DFT results

crystal, case, method, remark, energy relative to AbA Ba stacking [meV per unit cell], vdW gap d_vdW (atomic plane to atomic plane) [angstrom], electrostatic potential difference (vacuum above minus vacuum below) [mV]
an antiparallel bilayer of boron phosphide on WS2 in AbA Ac stacking, "sites lettered from the bottom, anions in capitals, strained to a common lattice", r2SCAN+rVV10, not checked against measurements, 25.48, 3.775, 71.6
an antiparallel bilayer of boron phosphide on MoS2 with its upper layer shifted 5/12 of the cell's long diagonal from AbA Ac stacking, "sites lettered from the bottom, anions in capitals, strained to a common lattice, AbA Ba is at 1/3", r2SCAN+rVV10, not checked against measurements, 0.05, 3.536, 135.7